{"formula": "KNaAl2Te4", "sg": "I422", "xc": "PBEsol", "V/N [Å3/atom]": 29.6}
{"formula": "InN3Zr2", "sg": "Immm, No. 71", "xc": "MACE-MPA-0 (machine-learned potential)", "V/N [Å3/atom]": 12.5}
{"formula": "HfO4Zr", "sg": "P2/c, No. 13", "xc": "PBEsol", "V/N [Å3/atom]": 14.0}
{"formula": "Mo2Si10W3", "sg": "Fmmm, No. 69", "xc": "MACE-MPA-0 (machine-learned potential)", "V/N [Å3/atom]": 13.5}